DFT results

| compound | case | functional | remark | result |
|---|---|---|---|---|
| bare copper(111) | reaction Ru(EtCp)2 → C14H17Ru* + H* (by C-H scission; Ru(EtCp)2 = bis(ethylcyclopentadienyl)ruthenium) at a full inhibitor layer of (dimethylamino)dimethyl(octyl)silane (bound by SiMe2(nOct)(NMe2) → SiC12H28N* + ½ H2; 1.3 per nm²), less one molecule per cell,, lateral cell area: 1.48 nm² | rev-vdW-DF2//r2SCAN+rVV10 | not checked against measurements | transition-state level, with the zero of energy at the separated reactants 0.44 eV; activation barrier from the adsorbed state 1.64 eV; ΔE‡ shift of the TS level by the inhibitor (inhibited − uninhibited, best site on each) 0.10 eV; ΔE, separated reactants → adsorbed products -0.61 eV |
| bare ruthenium(0001) | reaction CoCp(CO)2 → Co(C5H5)(CO)* + CO* (CoCp(CO)2 = dicarbonyl(cyclopentadienyl)cobalt) at a full inhibitor layer of acetic acid (bound by AcOH → C2H3O2* + ½ H2; 7.6 per nm²), cell footprint 1.57 nm², gas pressure set to 10 Pa | transition-state theory on r2SCAN+rVV10 | not checked against measurements; from a constrained structure, not a true saddle; its electronic state is in doubt; the final products' energy is unknown; the inhibitors move aside, over an unknown barrier; with estimated vibrations | log10 of the site-normalized net reaction rate in s⁻¹ at 150 °C, with competing channels neglected -72.6; log10 of the site-normalized net reaction rate in s⁻¹ at 250 °C, with competing channels neglected -59.0; log10 of the site-normalized net reaction rate in s⁻¹ at 350 °C, with competing channels neglected -49.8 |
| bare molybdenum(110) | reaction MoF6 → MoF4* + F* + F* at a full inhibitor layer of pyridine (bound by pyridine → C5H4N* + ½ H2; 4.6 per nm²), less one molecule per cell,, lateral cell area: 1.54 nm² | optB88-vdW//r2SCAN+rVV10 | not checked against measurements; an unconfirmed saddle; the inhibitors move aside, over an unknown barrier | transition-state level, with the zero of energy at the separated reactants -2.66 eV |
| TiN(111), with a full layer of O in the places of the next N, and H on one O in three, carrying the product of O-H* + Ru(acac)2(CO)2 → O-Ru(acac)(CO)2* + Hacac | reaction Ru(acac)(CO)2* + H2 → RuH(CO)2* + Hacac, cell footprint 1.62 nm², gas pressure set to 10 Pa | transition-state theory on rev-vdW-DF2//r2SCAN+rVV10 | not checked against measurements; the precursor's own reaction is doubtful | log10 of the site-normalized net reaction rate in s⁻¹ at 150 °C, with competing channels neglected -9.5; log10 of the site-normalized net reaction rate in s⁻¹ at 250 °C, with competing channels neglected -7.2; log10 of the site-normalized net reaction rate in s⁻¹ at 350 °C, with competing channels neglected -5.6; log10 of the site-normalized net reaction rate in s⁻¹ at 450 °C, with competing channels neglected -4.5 |
| (2×1) oxygen-covered W(110) surface (½ ML in threefold sites) | tetrakis(dimethylamido)hafnium adsorbed on a full inhibitor layer of butanethiol (bound by BuSH → C4H9S* + ½ H2; 5.3 per nm²), lateral cell area: 1.70 nm² | optB88-vdW//r2SCAN+rVV10 | not checked against measurements | E_ads of the molecule (negative = bound) -0.83 eV |
| clean CoSi2(111) surface with Si-Co-Si trilayer termination | reaction MoF6 → MoF5* + F*, lateral cell area: 1.10 nm² | rev-vdW-DF2//r2SCAN+rVV10 | r2SCAN+rVV10 missed its lab check on barriers; a higher saddle may lie on the way; a lower path may exist; a structure isn't fully relaxed; other bonds change too; the saddle covers only part of the step; the saddle may be that of another motion | transition-state level, with the zero of energy at the separated reactants -1.38 eV |
| a-Al2O3 with a surface OH coverage of 7.2 per nm² | reaction O-[C5H10F3Si]* + MoCl5 → O-MoCl4* + [C5H10F3Si]Cl at a full inhibitor layer of (dimethylamino)dimethyl(3,3,3-trifluoropropyl)silane (bound by SiMe2(C2H4CF3)(NMe2) + H* → SiC5H10F3* + C2H7N; 1.8 per nm²), cell footprint 1.11 nm², gas pressure set to 10 Pa | transition-state theory on optB88-vdW//r2SCAN+rVV10 | not checked against measurements; a higher saddle may lie on the way; an unconfirmed saddle; one patch of a glass that a learned potential made; other bonds change too; the slab has a lower form; with estimated vibrations | log10 k_fwd (k_fwd in s⁻¹, adsorbed reactant) at 400 °C 4.8 |
| amorphous SiO2 with 4.1 OH per nm² | reaction O-H* + Ru(EtCp)2 → O-Ru(EtCp)* + EtCpH (Ru(EtCp)2 = bis(ethylcyclopentadienyl)ruthenium) at a full inhibitor layer of (tert-butyl)(dimethylamino)dimethylsilane (bound by SiMe2(tBu)(NMe2) + H* → SiC6H15* + C2H7N; 2.1 per nm²), 1.45 nm² cell, gas at 10 Pa | transition-state theory on HSE06-D3(BJ)//r2SCAN+rVV10 | not checked against measurements; an unconfirmed saddle; one patch of a glass that a learned potential made; the separated products may be too high; the slab has a lower form; with estimated vibrations | log10 of the site-normalized net reaction rate in s⁻¹ at 150 °C, with competing channels neglected -26.2; log10 of the site-normalized net reaction rate in s⁻¹ at 250 °C, with competing channels neglected -21.9; log10 of the site-normalized net reaction rate in s⁻¹ at 350 °C, with competing channels neglected -18.9 |
| a-HfO2 with a surface OH coverage of 6.7 per nm² | reaction O-[C3H9Si]* + LaCp3 → O-La(C5H5)2* + [C3H9Si]C5H5 (LaCp3 = tris(cyclopentadienyl)lanthanum) at a full inhibitor layer of (dimethylamino)trimethylsilane (bound by SiMe3(NMe2) + H* → SiC3H9* + C2H7N; 2.5 per nm²), cell footprint 1.19 nm², gas pressure set to 10 Pa | transition-state theory on HSE06-D3(BJ)//r2SCAN+rVV10 | not checked against measurements; one patch of a glass that a learned potential made; with estimated vibrations | log10 k_fwd (k_fwd in s⁻¹, adsorbed reactant) at 250 °C -19.8 |
| wurtzite ZnO(0001) surface hydroxylated with 5.6 OH/nm² at bridging sites | MoF6 adsorbed, lateral cell area: 1.08 nm² | transition-state theory on optB88-vdW//r2SCAN+rVV10 | not checked against measurements; includes a rearrangement of the surface; the polar slab has an unscreened field | activation energy for molecular desorption from the Arrhenius equation at 250 °C 2.87 eV; 150 °C rate constant for desorption as the intact molecule, as log10(k/s⁻¹) -16.9; 250 °C rate constant for desorption as the intact molecule, as log10(k/s⁻¹) -10.3; 350 °C rate constant for desorption as the intact molecule, as log10(k/s⁻¹) -5.9; 450 °C rate constant for desorption as the intact molecule, as log10(k/s⁻¹) -2.7 |
| hydroxylated rutile SnO2(110) surface, terminal OH density 4.7 nm⁻² and bridging OH density 4.7 nm⁻² | reaction Ru(dmbd)(CO)3 → Ru(dmbd)(CO)2* + CO (Ru(dmbd)(CO)3 = tricarbonyl(2,3-dimethylbutadiene)ruthenium), lateral cell area: 1.29 nm² | r2SCAN+rVV10 | this method missed its lab check on barriers; sensitive to the slab's thickness | activation barrier from the adsorbed state 1.43 eV; transition-state level, with the zero of energy at the separated reactants 0.77 eV |
| β-Si3N4(0001) with 6.0 OH and 6.0 NH per nm², carrying the product of O-H* + Ru(dmpd)2 → O-Ru(dmpd)* + Hdmpd | reaction Ru(dmpd)* + H2 → RuH(dmpd)* + H* (with that H on an atom that held the fragment), 1.50 nm² cell, gas at 10 Pa | transition-state theory on r2SCAN+rVV10 | not checked against measurements; the precursor's own reaction is doubtful; the slab has a lower form | log10 of the frequency factor for reaction of the adsorbed molecule in s⁻¹ at 250 °C 14.7; log10 k_fwd (k_fwd in s⁻¹, adsorbed reactant) at 250 °C 7.4 |
| 4H-SiC(0001), with one OH on each top Si atom | reaction O-H* + HfCp(NMe2)3 → O-Hf(NMe2)3* + CpH (HfCp(NMe2)3 = (cyclopentadienyl)tris(dimethylamido)hafnium), 0.98 nm² cell | rev-vdW-DF2//r2SCAN+rVV10 | r2SCAN+rVV10 missed its lab check on barriers; on the hexagonally stacked one of this polytype's two terraces; the saddle may be that of another motion | activation barrier from the adsorbed state 1.88 eV; transition-state level, with the zero of energy at the separated reactants 1.23 eV |
| bare C54-phase TiSi2(001) | reaction C6H6N* + H2 → aniline + H* at a full inhibitor layer of aniline (bound by aniline → C6H6N* + H*; 4.5 per nm²), cell footprint 1.57 nm², gas pressure set to 10 Pa | transition-state theory on r2SCAN+rVV10 | this method missed its lab check on layers' densities and losses; other bonds change too; the loss may only thin the layer; the slab has a lower form | log10 of the site-normalized net reaction rate in s⁻¹ at 150 °C, with competing channels neglected -10.1; log10 of the site-normalized net reaction rate in s⁻¹ at 250 °C, with competing channels neglected -6.8; log10 of the site-normalized net reaction rate in s⁻¹ at 350 °C, with competing channels neglected -5.0; log10 of the site-normalized net reaction rate in s⁻¹ at 450 °C, with competing channels neglected -3.9 |
| GaN(0001), with OH on three in four of the top Ga atoms and H2O on the rest | reaction O-H* + MoO2Cl2 → O-MoO2Cl* + HCl, 1.05 nm² cell | r2SCAN+rVV10 | not checked against measurements; other bonds change too; the polar slab has an unscreened field; the slab has a lower form | ΔE, separated reactants → adsorbed products -0.80 eV; reaction energy from the separated reactants to the separated products -0.38 eV; ΔE_des (gaseous product) 0.42 eV |
| non-crystalline RuO2 skin on Ru(0001) carrying 3.8 OH groups per nm² (native oxide of ruthenium, modelled) | tricarbonyl(trimethylenemethane)ruthenium adsorbed on a full inhibitor layer of acetylacetone (enol) (bound by Hacac + OH* → C5H7O2* + H2O; 2.5 per nm²), lateral cell area: 1.57 nm² | transition-state theory on r2SCAN+rVV10 | not checked against measurements; one patch of a glass that a learned potential made; with estimated vibrations | activation energy for molecular desorption from the Arrhenius equation at 250 °C 0.87 eV; base-10 logarithm of the Arrhenius A factor for non-dissociative desorption in s⁻¹ at 250 °C 17.6; 150 °C rate constant for desorption as the intact molecule, as log10(k/s⁻¹) 7.1; 250 °C rate constant for desorption as the intact molecule, as log10(k/s⁻¹) 9.2; 350 °C rate constant for desorption as the intact molecule, as log10(k/s⁻¹) 10.5 |